- monoclinic hafnium oxide, lanthanum-for-hafnium substitution paired with hydrogen in an interstitial position, net magnetization 2 μB (q = +2), 1 μB (q = +1): HISS (remark: the same atoms are lower as another defect; such values missed their lab check) effective phonon energy (charge +2, along the +2/+1 configuration coordinate) 26 meV, relaxation energy (charge +1, from the geometry of charge +2) 1.48 eV, Huang Rhys factor (charge +1, from the geometry of charge +2) 46, effective phonon energy (charge +1, along the +2/+1 configuration coordinate) 28 meV, emission width at 0 K (electron capture at charge +2) 0.55 eV
- alpha-Al2O3 (R-3c), Y on Al's site, net spin 1 μB at charge +1 and 0 μB at charge 0: HSE06 hybrid DFT (remark: such values missed their lab check) effective phonon energy (charge +1, along the +1/0 configuration coordinate) 45 meV, relaxation energy (charge 0, from the geometry of charge +1) 1.65 eV, Huang Rhys factor (charge 0, from the geometry of charge +1) 27, effective phonon energy (charge 0, along the +1/0 configuration coordinate) 55 meV, emission width at 0 K (electron capture at charge +1) 0.78 eV
- magnesium oxide, sulfur-for-oxygen substitution, net magnetization 0 μB (q = +4), 1 μB (q = +3): r2SCAN meta-GGA (remark: one charge is never the lowest (negative U); the spin is unsure; an unsure charge correction; one vibration describes it poorly; one charge would lose its carrier to a band; such values missed their lab check) effective phonon energy (charge +4, along the +4/+3 configuration coordinate) 45 meV, Huang Rhys factor (charge +3, from the geometry of charge +4) 110, effective phonon energy (charge +3, along the +4/+3 configuration coordinate) 30 meV, emission width at 0 K (electron capture at charge +4) 0.66 eV
- aluminum nitride, beryllium-for-aluminum substitution paired with an aluminum vacancy, spin magnetic moments of 1 and 0 μB in charge states +1 and 0, respectively, metastable in charge state +1: r2SCAN meta-GGA (remark: the same atoms are lower as another defect; may be a broken-symmetry spin state; the spin is unsure; such values missed their lab check) effective phonon energy (charge +1, along the +1/0 configuration coordinate) 43 meV, relaxation energy (charge 0, from the geometry of charge +1) 0.80 eV, Huang Rhys factor (charge 0, from the geometry of charge +1) 12, effective phonon energy (charge 0, along the +1/0 configuration coordinate) 61 meV
- wurtzite ZnO (P63mc), Li on Zn's site, net spin 1 μB at charge 0 and 0 μB at charge -1: HISS (remark: this level is far from its measurements; such values missed their lab check) effective phonon energy (charge 0, along the 0/-1 configuration coordinate) 26 meV, relaxation energy (charge -1, from the geometry of charge 0) 1.33 eV, Huang Rhys factor (charge -1, from the geometry of charge 0) 36, effective phonon energy (charge -1, along the 0/-1 configuration coordinate) 34 meV, emission width at 0 K (electron capture at charge 0) 0.50 eV
- monoclinic ZrO2 (P21/c), Al on Zr's site, net spin 1 μB at charge 0 and 0 μB at charge -1: r2SCAN meta-GGA (remark: the same atoms are lower as another defect; such values missed their lab check) effective phonon energy (charge 0, along the 0/-1 configuration coordinate) 29 meV, relaxation energy (charge -1, from the geometry of charge 0) 1.09 eV, Huang Rhys factor (charge -1, from the geometry of charge 0) 24, effective phonon energy (charge -1, along the 0/-1 configuration coordinate) 39 meV, emission width at 0 K (electron capture at charge 0) 0.57 eV
- β-silicon nitride (P63/m), phosphorus-for-nitrogen substitution, N site, CN = 3 (Si), d_avg = 1.74 Å, M = 1 μB (q = +1), 0 μB (q = 0), metastable at q = +1: r2SCAN meta-GGA (remark: one charge is never the lowest (negative U); one vibration describes it poorly; such values missed their lab check) effective phonon energy (charge +1, along the +1/0 configuration coordinate) 23 meV, Huang Rhys factor (charge 0, from the geometry of charge +1) 36, effective phonon energy (charge 0, along the +1/0 configuration coordinate) 24 meV, emission width at 0 K (electron capture at charge +1) 0.46 eV
- HfZrO4 (Pc), Cu on Hf's site, net spin 3 μB at charge 0 and 2 μB at charge -1: r2SCAN meta-GGA (remark: the same atoms are lower as another defect; the spin is unsure; such values missed their lab check) effective phonon energy (charge 0, along the 0/-1 configuration coordinate) 26 meV, relaxation energy (charge -1, from the geometry of charge 0) 1.01 eV, Huang Rhys factor (charge -1, from the geometry of charge 0) 27, effective phonon energy (charge -1, along the 0/-1 configuration coordinate) 31 meV, emission width at 0 K (electron capture at charge 0) 0.49 eV
- alpha-quartz SiO2 (P3221), interstitial F next to interstitial H, net spin 1 μB at charge +1 and 0 μB at charge 0, in a metastable form at charge +1: HISS (remark: such values missed their lab check) effective phonon energy (charge +1, along the +1/0 configuration coordinate) 29 meV, relaxation energy (charge 0, from the geometry of charge +1) 2.04 eV, Huang Rhys factor (charge 0, from the geometry of charge +1) 45, effective phonon energy (charge 0, along the +1/0 configuration coordinate) 41 meV, emission width at 0 K (electron capture at charge +1) 0.76 eV
- gallium nitride, calcium-for-gallium substitution, net magnetization 1 μB (q = 0), 0 μB (q = -1): r2SCAN meta-GGA (remark: such values missed their lab check) effective phonon energy (charge 0, along the 0/-1 configuration coordinate) 20 meV, relaxation energy (charge -1, from the geometry of charge 0) 0.22 eV, Huang Rhys factor (charge -1, from the geometry of charge 0) 4.0, effective phonon energy (charge -1, along the 0/-1 configuration coordinate) 31 meV, emission width at 0 K (electron capture at charge 0) 0.30 eV
- IGZO (P2/m), fluorine in an interstitial position, ordered cations, spin moment of 3 μB in the +2 charge state and 2 μB in the +1 charge state, with the +1 state in a metastable geometry: HISS (remark: the same atoms are lower as another defect; such values missed their lab check) effective phonon energy (charge +2, along the +2/+1 configuration coordinate) 24 meV, relaxation energy (charge +1, from the geometry of charge +2) 1.59 eV, Huang Rhys factor (charge +1, from the geometry of charge +2) 48, effective phonon energy (charge +1, along the +2/+1 configuration coordinate) 30 meV, emission width at 0 K (electron capture at charge +2) 0.54 eV
- bixbyite indium oxide (Ia-3), gallium-for-indium substitution, 6-fold O-coordinated In site, mean distance 2.18 Å, total magnetic moment 1 μB for q = +1 and 0 μB for q = 0: HISS (remark: such values missed their lab check) effective phonon energy (charge +1, along the +1/0 configuration coordinate) 28 meV, relaxation energy (charge 0, from the geometry of charge +1) 1.48 eV, Huang Rhys factor (charge 0, from the geometry of charge +1) 41, effective phonon energy (charge 0, along the +1/0 configuration coordinate) 34 meV, emission width at 0 K (electron capture at charge +1) 0.54 eV
- germanium, hydrogen in an interstitial position, spin magnetic moments of 1 and 0 μB in charge states 0 and -1, respectively, metastable in charge state 0: DD-r2SCAN (remark: one charge is never the lowest (negative U); such values missed their lab check) effective phonon energy (charge 0, along the 0/-1 configuration coordinate) 13 meV, relaxation energy (charge -1, from the geometry of charge 0) 0.12 eV, Huang Rhys factor (charge -1, from the geometry of charge 0) 8.3, effective phonon energy (charge -1, along the 0/-1 configuration coordinate) 14 meV, emission width at 0 K (electron capture at charge 0) 0.10 eV
- hexagonal lanthanum oxide, manganese-for-lanthanum substitution, net magnetization 1 μB (q = +3), 2 μB (q = +2): HSE06 hybrid DFT (remark: the spin is unsure; may be a broken-symmetry spin state; such values missed their lab check) effective phonon energy (charge +3, along the +3/+2 configuration coordinate) 22 meV, relaxation energy (charge +2, from the geometry of charge +3) 1.16 eV, Huang Rhys factor (charge +2, from the geometry of charge +3) 39, effective phonon energy (charge +2, along the +3/+2 configuration coordinate) 25 meV, emission width at 0 K (electron capture at charge +3) 0.47 eV
- hafnium silicate (I41/amd), hafnium vacancy, spin magnetic moments of 2 and 1 μB in charge states +2 and +1, respectively, metastable in charge state +1: r2SCAN meta-GGA (remark: one charge would lose its carrier to a band; such values missed their lab check) effective phonon energy (charge +2, along the +2/+1 configuration coordinate) 29 meV, relaxation energy (charge +1, from the geometry of charge +2) 0.81 eV, Huang Rhys factor (charge +1, from the geometry of charge +2) 18, effective phonon energy (charge +1, along the +2/+1 configuration coordinate) 35 meV, emission width at 0 K (electron capture at charge +2) 0.47 eV
- β-Ga2O3 (C2/m), N on O's site, on the O site with 3 Ga neighbours at a mean 1.91 Å, net spin 1 μB at charge +4 and 0 μB at charge +3: r2SCAN meta-GGA (remark: it has rearranged away from the named sites; the same atoms are lower as another defect; one charge is never the lowest (negative U); the spin is unsure; such values missed their lab check) effective phonon energy (charge +4, along the +4/+3 configuration coordinate) 32 meV, relaxation energy (charge +3, from the geometry of charge +4) 1.58 eV, Huang Rhys factor (charge +3, from the geometry of charge +4) 39, effective phonon energy (charge +3, along the +4/+3 configuration coordinate) 36 meV, emission width at 0 K (electron capture at charge +4) 0.56 eV
- indium phosphide, lithium-for-indium substitution, net magnetization 1 μB (q = -1), 0 μB (q = -2): HSE06 hybrid DFT (remark: such values missed their lab check) effective phonon energy (charge -1, along the -1/-2 configuration coordinate) 10 meV, relaxation energy (charge -2, from the geometry of charge -1) 0.33 eV, Huang Rhys factor (charge -2, from the geometry of charge -1) 18, effective phonon energy (charge -2, along the -1/-2 configuration coordinate) 18 meV, emission width at 0 K (electron capture at charge -1) 0.21 eV
- zinc-blende SiGe (F-43m), Sb on Si's site next to a vacancy of Ge, an ordered alloy, net spin 1 μB at charge 0 and 0 μB at charge -1: r2SCAN meta-GGA (remark: the same atoms are lower as another defect; may be a broken-symmetry spin state; it has rearranged away from the named sites; a lower electronic state was found; one vibration describes it poorly; such values missed their lab check) effective phonon energy (charge 0, along the 0/-1 configuration coordinate) 9 meV, Huang Rhys factor (charge -1, from the geometry of charge 0) 2.3, effective phonon energy (charge -1, along the 0/-1 configuration coordinate) 11 meV
- sinoite (disilicon dinitride oxide), aluminum-for-silicon substitution, net magnetization 2 μB (q = +1), 1 μB (q = 0): HISS (remark: such values missed their lab check) effective phonon energy (charge +1, along the +1/0 configuration coordinate) 65 meV, relaxation energy (charge 0, from the geometry of charge +1) 1.22 eV, Huang Rhys factor (charge 0, from the geometry of charge +1) 15, effective phonon energy (charge 0, along the +1/0 configuration coordinate) 74 meV, emission width at 0 K (electron capture at charge +1) 0.74 eV